We ran HSE06 on a Pb-on-B substitution in Al7BN8 [Cm, monoclinic] (atomically ordered alloy) and found that its distance from the Pb atom to its nearest neighbour, N (charge +1) is 2.12 Å, its displacement of the Pb atom from the lattice site (charge +1) is 0.08 Å, its distance from the Pb atom to its nearest neighbour, N (charge 0) is 2.24 Å, its displacement of the Pb atom from the lattice site (charge 0) is 0.09 Å, its distance from the Pb atom to its nearest neighbour, N (charge -1) is 2.33 Å and its displacement of the Pb atom from the lattice site (charge -1) is 0.12 Å.